DFT results

r²SCAN run on substitutional Hf at the In site with added H near the interface between amorphous Al2O3 and bixbyite In2O3(001), in bixbyite In2O3, 3.7 Å from interface 1 (remark: one site in one model; shallow levels aren't counted) finished: stable charge state across the band gap of bixbyite In2O3 = 2 e